{"formula": "reaction Rh(hfac)(CO)2* + O* → Rh(CO)2* + CF3C(O)2CHC(CF3)O* on Rh(211) precovered with 5.6 O per nm²", "case": "1.78 nm² cell, hfac: hexafluoroacetylacetonate", "xc": "harmonic transition-state theory on RPBE//rev-vdW-DF2", "remark": "the layer rearranges into a higher form than its reference, and a lower one may exist; the barrier may be too low, as DFT didn't follow the whole path; DFT didn't follow the whole path; may be too fast, as any rise to the separated fragments isn't counted", "log10 of the forward rate constant in s⁻¹ (200 °C, per site at unit coverages)": -6.8, "log10 of the forward rate constant in s⁻¹ (300 °C, per site at unit coverages)": -3.5, "log10 of the forward rate constant in s⁻¹ (400 °C, per site at unit coverages)": -1.1}
{"formula": "reaction Ru(chd)(CO)3* + O* → Ru(chd)(CO)2* + CO2* on Ru(10-15) precovered with 5.9 O per nm²", "case": "1.69 nm² cell, chd: 1,3-cyclohexadiene", "xc": "harmonic transition-state theory on optB88-vdW//rev-vdW-DF2", "remark": "the same calculation in rev-vdW-DF2 missed its lab check on clean surfaces' barriers; a ligand is bound by another atom than usual; the layer rearranges into a higher form than its reference, and a lower one may exist; an adsorbed state may be short-lived; the barrier may be far too high, as the path may not begin at the reactant's lowest pose; the search may have missed a lower arrangement of the layer; may be too fast, as any rise to the separated fragments isn't counted", "log10 of the forward rate constant in s⁻¹ (200 °C, per site at unit coverages)": -2.7, "log10 of the forward rate constant in s⁻¹ (300 °C, per site at unit coverages)": 0.1, "log10 of the forward rate constant in s⁻¹ (400 °C, per site at unit coverages)": 2.1}
{"formula": "bond-breaking step CH3CH(CH3)OH* → CH3C(CH3)OH* + hydrogen adatom on molybdenum (110) with a preadsorbed N(CH3)2 density of 4.5 nm⁻²", "case": "supercell area of 1.12 nm²", "xc": "harmonic transition-state theory on RPBE//rev-vdW-DF2", "remark": "the layer rearranges into a higher form than its reference, and a lower one may exist; may be too fast, as any rise to the separated fragments isn't counted; the reactant is unbound in this method, so this means little", "log10 of the forward rate constant in s⁻¹ (200 °C)": -20.9, "log10 of the forward rate constant in s⁻¹ (300 °C)": -15.4, "log10 of the forward rate constant in s⁻¹ (400 °C)": -11.5}
{"formula": "CH3C(CH)NC(CH2)NC(CH2)CH3* → CH3C(CH)NC(CH2)NC(CH2)CH2* + H*, Al/Cu-terminated η2-CuAl(001), axes b < c < a", "xc": "harmonic transition-state theory on optB88-vdW//rev-vdW-DF2", "remark": "the same calculation in rev-vdW-DF2 missed its lab check on barriers", "log10 of the forward rate constant in s⁻¹ (200 °C)": 2.8, "log10 of the forward rate constant in s⁻¹ (300 °C)": 4.5, "log10 of the forward rate constant in s⁻¹ (400 °C)": 5.7, "log10 of the backward rate constant in s⁻¹ (300 °C, per site at unit coverages)": 8.2}
{"formula": "bond-breaking step HCOOH* → COOH* + hydrogen adatom on iridium (111) with a preadsorbed CO density of 7.8 nm⁻²", "case": "supercell area of 1.03 nm²", "xc": "harmonic transition-state theory on r2SCAN+rVV10//rev-vdW-DF2", "remark": "the same calculation in rev-vdW-DF2 missed its lab check on clean surfaces' barriers; the layer rearranges into a higher form than its reference, and a lower one may exist; the saddle is mainly another motion than the bond's breaking", "log10 of the forward rate constant in s⁻¹ (200 °C)": 4.9, "log10 of the forward rate constant in s⁻¹ (300 °C)": 6.2, "log10 of the forward rate constant in s⁻¹ (400 °C)": 7.1, "log10 of the backward rate constant in s⁻¹ (300 °C, per site at unit coverages)": 2.3}
{"formula": "cyclo[CH(SiH2)CHCHCHCH]* -> (Cp)* + SiH2* on Si-terminated Mo5Si3(110)", "xc": "harmonic transition-state theory on rev-vdW-DF2", "remark": "this method missed its lab check on barriers", "log10 of the forward rate constant in s⁻¹ (200 °C)": 3.5, "log10 of the forward rate constant in s⁻¹ (300 °C)": 5.3, "log10 of the forward rate constant in s⁻¹ (400 °C)": 6.6, "log10 of the backward rate constant in s⁻¹ (300 °C, per site at unit coverages)": 8.7}
{"formula": "the reaction Al(EtCp)Cl* → Al(EtCp)* + Cl* on Al-terminated NiAl(100)", "xc": "harmonic transition-state theory on RPBE//rev-vdW-DF2", "remark": "an adsorbate's ring lies on the surface, and has nearly left its metal", "log10 of the forward rate constant in s⁻¹ (200 °C)": 8.7, "log10 of the forward rate constant in s⁻¹ (300 °C)": 9.5, "log10 of the forward rate constant in s⁻¹ (400 °C)": 10.0, "log10 of the backward rate constant in s⁻¹ (300 °C, per site at unit coverages)": 7.8}
{"formula": "CCHC(CC)CC* → CCHCCC* + C2* on Al/Ru-terminated RuAl(110)", "xc": "harmonic transition-state theory on optB88-vdW//rev-vdW-DF2", "remark": "the same calculation in rev-vdW-DF2 missed its lab check on barriers", "log10 of the forward rate constant in s⁻¹ (200 °C)": 1.6, "log10 of the forward rate constant in s⁻¹ (300 °C)": 3.7, "log10 of the forward rate constant in s⁻¹ (400 °C)": 5.2, "log10 of the backward rate constant in s⁻¹ (300 °C, per site at unit coverages)": 4.3}